DFT results

With LDA, we obtain for Fe3Ni3Zn2C2 (Fmmm) (remark: doubtful: it includes the strain energy of another functional's geometry) a Fe3ZnC–Ni3ZnC mixing energy (Pm-3m endmembers as reference) of 5.653 meV per atom.